{"compound": "trigonal Ru4Pt intermetallic", "space_group": "P-3m1, trigonal", "method": "PET-OMat-S (machine-learned potential)", "lowest optical phonon frequency at Γ (imaginary shown as negative) [cm⁻¹]": 30.71}